DFT-PBEsol gives InGa₅P₃As₃ in P3m1 a Hill-averaged shear modulus G_H of 42.85 GPa, a modulus of elasticity (Hill average) of 107.3 GPa, an elastic stiffness constant C11 of 135.3 GPa, an elastic stiffness constant C12 of 42.88 GPa and an elastic stiffness constant C13 of 35.96 GPa.
DFT-HSE06 predicts that RbCdCl3 in P63/mmc (+1.5% biaxial strain in the (10-10) plane, other dimensions held) has a calculated E_g (direct) of 4.870 eV, an E(ε) − E(0) of 1.452 meV per atom and a mean in-plane stress (negative in compression) of 0.491 GPa.
PBEsol+DMFT predicts that Co4Pd5 in I4/mmm has a largest long-lived d-shell local moment in the paramagnetic state of 1.799 μB and a maximum instantaneous local moment of a d shell of 1.951 μB.
DFT-r2SCAN predicts that TaP in Cmcm has an electronic density of states near the Fermi level (within about 0.2 eV) of 0.393 states/eV per atom and an average v_F of 5.568 10⁵ m/s.